First-principles data

At the DFT-PBEsol level, orthorhombic Co3NiPtCu3Al8 (space group Pmm2, orthorhombic) shows an average distance between Ni and its 14 nearest neighbours of 2.694 angstrom.